Calculated properties

With DFT (r2SCAN), we obtain for Ti2CuGa (space group P4/mmm) an atomic volume of 15 A^3/atom.
With DFT (r2SCAN), we obtain for AgAlS4Sn (space group Imma) a zz component of the Ag electric-field-gradient tensor in its principal axis system of -3.47 ×10²¹ V/m², a η_Q(Ag) of 0.80, a zz component of the Al electric-field-gradient tensor in its principal axis system of -0.44 ×10²¹ V/m², a η_Q(Al) of 0.82, a size of the Al NMR quadrupolar coupling C_Q of 1.56 MHz and a position of the highest-frequency peak in the aluminum NQR spectrum of 0.424 MHz.
Calculations on RbNpO4 (space group P21/c) with DFT (r2SCAN) yield an energy offset between the first and second valence bands of 0.00 eV.
With DFT (r2SCAN), we obtain for Hg2W2O7 (space group P2/c) an average QTAIM charge of Hg of 0.67 e, an average QTAIM charge of W of 3.11 e and an average QTAIM charge of O of -1.08 e.
With DFT (r2SCAN), we obtain for B2InZr2 (space group Cmmm) an occupation n_2p per B atom of 2.5 and an occupied B 2p band centre relative to E_F of -4.13 eV.
Calculations on InNaO2 (space group R-3m) with GW (G0W0 from r2SCAN) yield a calculated electronic band gap of 4.2 eV. Measurements on it find a band gap of 3.9 eV (powder).
Calculations on PdS4Se2V2 (space group C2/m) with r2SCAN+rVV10 yield an interband ε_2 averaged over 800–2500 nm of 11.
With DFT (r2SCAN), we obtain for As3CaNi5 (space group Cmcm) an imaginary part of the interband dielectric function at 3 eV of 8.1 and an imaginary part of the interband dielectric function at 5 eV of 6.9.
With DFT (r2SCAN), we obtain for BaNiSi3 (space group Cmcm) (remark: metallic, and in good metals electrons carry most of the heat) a bulk modulus divided by modulus of rigidity of 1.53, a v_l of 5.44 km/s, a transverse acoustic velocity of 3.22 km/s, an average sound speed v_avg of 3.56 km/s, a Θ_D of 400 K and an amorphous limit of the lattice thermal conductivity of 0.94 W/mK.
Calculations on C12H15NO5 (space group P2_1) with r2SCAN+rVV10 yield an average QTAIM charge of C of 0.42 e, an average QTAIM charge of H of 0.14 e, an average QTAIM charge of O of -1.16 e and an average QTAIM charge of N of -1.33 e.
With r2SCAN+rVV10, we obtain for (H3O)I·2H2O (space group Cc) a zz component of the I electric-field-gradient tensor in its principal axis system of -6.74 ×10²¹ V/m², a η_Q(I) of 0.50, a size of the I NMR quadrupolar coupling C_Q of 112 MHz and a position of the highest-frequency peak in the iodine NQR spectrum of 32.2 MHz.
Calculations on La2Mg4NiRh (space group Amm2) with DFT (r2SCAN) yield a heat of formation of -0.3 eV atom⁻¹.